Calculated properties

Formula & Symmetry & System & Theory & Remark & Result & measured \\
\hline
Ca4Pt3Ag & R-3m & (10-10) surface plane, d_slab = 5.7 Å & DFT-r2SCAN & doubtful: the cells may differ in a second way, such as a distortion that only some of them made, so their differences needn't come from the stated change & work function 2.88 eV & - \\
Cs2PbBr4 & C2/m & (100) surface plane, d_slab = 12.5 Å & HISS+SOC & doubtful: it includes the strain energy of another functional's geometry & surface energy 0.12 J/m² & - \\
Mg2Pt4Pd2B & I4/mmm & (101) surface plane, d_slab = 9.3 Å & PET-OMAD-S (machine-learned potential) & - & surface energy 1.59 J/m² & - \\
gallium monoxide & Immm & - & DFT-r2SCAN & - & computed bandgap energy 2.41 eV & - \\
6H-barium titanate & - & Ru on the Ti site (site 1 of 2), 1/6 substitution & DFT-PBEsol & - & computed widest band gap in the vicinity of the Fermi level 0.295 eV; computed occupied-unoccupied gap 0.000 eV & undoped BaTiO3 (tetragonal, P4mm): band gap = 3.3 eV \\
YFeC & P42/mmc & La substituting for Y, 1 in 8 & DFT-PBEsol & - & substitution energy E_sub 0.85 eV & - \\
Ni2HfGe2 & I4/mmm & (100) surface, 5.7 Å film & r²SCAN+rVV10 & doubtful & density of states within about 0.2 eV of the Fermi energy 0.659 states/eV per atom & - \\
PdPtGe & I-4m2 & (100) surface plane, d_slab = 6.0 Å & DFT-PBEsol & - & density of states within about 0.2 eV of the Fermi energy 0.313 states/eV per atom & - \\
6H-BaFeO3 & P63/mmc & Cd on the Fe site (site 2 of 2), 1/6 substitution & DFT-r2SCAN & - & substitution energy E_sub 2.70 eV & - \\
Pt2Pd2Ni5 & C2/m & (100) surface plane, d_slab = 5.2 Å & DFT-HSE06 & - & density of states within about 0.2 eV of the Fermi energy 0.293 states/eV per atom; spin polarization around the Fermi energy -25.70 %; largest atomic spin magnetic moment 1.265 Bohr magnetons & - \\
Co3Zn & P-6m2 & (11-20) surface plane, d_slab = 7.5 Å & DFT-r2SCAN & - & average nearest-neighbor distance 2.400 Å; film thickness (nucleus to nucleus) 6.599 Å; shortest nearest-neighbor distance 2.359 Å & - \\
dittmarite-type KH2MnPO5 & - & - & DFT-PBEsol & not the ground state & V/N 11.3 Å³ per atom & - \\